tetragonal La₄PSe₃ (I4/mmm), (001) plane strained biaxially by +2.25% by r²SCAN -> volume per atom 29.4 Å³/atom
tetragonal V₂CoIrSi₂ (P4̄m2), +1% [110] uniaxial strain by B1WC -> calculated band gap 1.13 eV